Simulation summary

Q: What does PBEsol give for Na₃Ag₃O₂I₂ (P-4m2, No. 115) (+1% biaxial strain parallel to (001)) (remark: doubtful)?
A: The hole mass (harmonic mean over directions) is 1.247 m_e.

Q: What does PBE give for ordered Cd₀.₅Zn₀.₅S (Cm, No. 8)?
A: The hole mass (harmonic mean over directions) is 0.402 m_e.

Task: estimate the PBE result for ordered Mg₀.₂₅Cd₀.₂₅Zn₀.₅Se (Pm, No. 6).
Answer: hole mass (harmonic mean over directions) 0.314 m_e

Q: What does r²SCAN give for alpha-CuAlCl₄?
A: The hole mass (harmonic mean over directions) is 2.816 m_e.

Task: estimate the PBEsol+D3(BJ) result for SrCaAsI (Pmm2).
Answer: hole mass (harmonic mean over directions) 0.846 m_e

Q: What does SCAN give for ordered HfSn₀.₅Ge₀.₅O₄ (Cmmm, No. 65) (+0.5% biaxial strain parallel to (001))?
A: The hole mass (harmonic mean over directions) is 1.770 m_e.

Q: What does LDA give for GaB₂N₂P (P3m1, No. 156)?
A: The hole mass (harmonic mean over directions) is 0.380 m_e.

Q: What does r²SCAN give for Na₂H₃CO₄F (P2₁/m, No. 11) (-1% biaxial strain parallel to (010)) (remark: doubtful)?
A: The hole mass (harmonic mean over directions) is 5.463 m_e.

Q: What does LDA give for ordered Mg₀.₂₅Cd₀.₂₅Zn₀.₅O (Pmm2, No. 25) (-3% biaxial strain parallel to (100))?
A: The hole mass (harmonic mean over directions) is 0.599 m_e, the energy relative to the unstrained cell is 14.06 meV/atom and the mean in-plane stress, positive in tension is -5.731 GPa.

Task: estimate the LDA result for Li₃BiO₄ (Pmn2₁, No. 31).
Answer: hole mass (harmonic mean over directions) 1.039 m_e

Task: estimate the PBE result for ordered Ga₀.₅Al₁.₅O₃ (Pm, No. 6) (remark: doubtful).
Answer: hole mass (harmonic mean over directions) 2.372 m_e

Q: What does LAK give for CdMnSe₂ (Cm, No. 8) (remark: doubtful)?
A: The hole mass (harmonic mean over directions) is 0.670 m_e.

Q: What does PBE+D3 give for ordered Ga₀.₅Al₀.₅P₀.₈₇₅As₀.₁₂₅ (P3m1, No. 156) (under uniaxial strain of +1% in the [0001] direction, other dimensions fixed)?
A: The hole mass (harmonic mean over directions) is 0.280 m_e.

Task: estimate the BLYP+D3 result for CsCuCl₃ (C222₁, No. 20) (remark: doubtful: the gap is so narrow that the bands may be inverted).
Answer: hole mass (harmonic mean over directions) 1.968 m_e

Q: What does PBEsol give for ScGa2AlSe6 (R3)?
A: The hole mass (harmonic mean over directions) is 0.997 m_e, the shear modulus (Hill average) is 20.36 GPa, the Young's modulus (Hill average) is 55.90 GPa, the elastic constant C11 is 113.7 GPa and the elastic constant C12 is 61.17 GPa.

Task: estimate the r²SCAN result for ordered InP₀.₂₅As₀.₇₅ (I-42m, No. 121).
Answer: hole mass (harmonic mean over directions) 0.060 m_e

Task: estimate the PBEsol result for ordered Cd₀.₅Zn₀.₅Te (P3m1, No. 156).
Answer: hole mass (harmonic mean over directions) 0.181 m_e

Q: What does r²SCAN give for Na4FeO3 (Cc) (remark: doubtful)?
A: The hole mass (harmonic mean over directions) is 2.827 m_e.

Q: What does PBE give for KSrLaWO₆ (F-43m, No. 216) (remark: doubtful)?
A: The hole mass (harmonic mean over directions) is 2.096 m_e.

Task: estimate the r²SCAN result for a sheet of InGe₂SbS₅.
Answer: hole mass (harmonic mean over directions) 0.680 m_e

Task: estimate the r²SCAN result for GeTiO₄ (F-43m, No. 216) (with the lattice vectors of GeSiO₄) (remark: doubtful).
Answer: hole mass (harmonic mean over directions) 2.312 m_e

Q: What does PBEsol give for Ge3Si7 (Imm2)?
A: The hole mass (harmonic mean over directions) is 0.174 m_e.

Task: estimate the PW91 result for a sheet of CdF₂ (strained +3% along both in-plane axes).
Answer: hole mass (harmonic mean over directions) 3.735 m_e, energy relative to the unstrained cell 13.03 meV/atom and mean in-plane stress, positive in tension 1.808 N/m

Q: What does r²SCAN give for PbAs₂S₄ (Pnma, No. 62)?
A: The hole mass (harmonic mean over directions) is 0.867 m_e.